- chalcopyrite BeSiAs₂: derived from AMSET without the carriers' screening of phonons (r2SCAN's bands fitted to HSE06's, with spin-orbit coupling), and from the phonons' Boltzmann equation (r2SCAN+rVV10) peak figure of merit with electrons at 900 K for the lattice scaled from 300 K 0.197
- Ge2S3 (space group Pnma): TASK calculated excess of the least direct gap over the band gap in TASK 0.10 eV
- Au4HgIn3 (space group Pmm2): r2SCAN+rVV10 plasma frequency along a 6.42 eV, plasma frequency along b 7.36 eV, plasma frequency along c 6.43 eV, highest plasma frequency of any direction 7.36 eV
- monoclinic InNb₃O₉ (space group #4): DFT-r2SCAN bulk modulus 92 GPa
- ScV2O6 (space group P1), temperature: 300: r2SCAN+U share of the heat-carrying phonons' scattering that is by four-phonon collisions at 300 K by the Boltzmann equation in r2SCAN+U 5.0 %, free path beyond which half of the heat is carried at 300 K by the Boltzmann equation in r2SCAN+U 19.5 nm, rise in the lattice thermal conductivity in r2SCAN+U at 300 K with one isotope of each element 0.03 %
- ErMn2Si2 (space group I4/mmm), (103) surface: DFT-r2SCAN work function 3.86 eV
- FeCo2 (space group P4/mmm): DFT-r2SCAN shear modulus 115 GPa, Young's modulus 289 GPa
- ZnAu2SnSe4 (space group I-4): DFT-HSE06 volume 26.1 Å³ per atom
- KSrNb2O6 (space group P4/mmm): r2SCAN+rVV10 width of the clear window above the lowest plasmon 2.35 eV, width of the hyperbolic range of photon energy 0.00 eV, chroma C* 26, lightness L* 18, redness a* 8, yellowness b* -25
- rhombohedral ordered ZnTe₀.₅Se₀.₅ (space group #160): strained cells' stresses (r2SCAN+rVV10) longitudinal modulus, as AMSET was given it 94 GPa
- IrCu3 (space group R-3m): G0W0 from r2SCAN lifetime of electrons at 2 eV by G0W0 7.9 fs, inelastic mean free path of electrons at 2 eV by G0W0 7.5 nm, inelastic mean free path of electrons at 5 eV by G0W0 2.3 nm, lifetime of holes at 2 eV by G0W0 8.2 fs, inelastic mean free path of holes at 2 eV by G0W0 1.6 nm
- Sr2Al6O11 (space group Pnnm), (011) surface: DFT-r2SCAN (remark: may be polar) surface energy 1.84 J/m²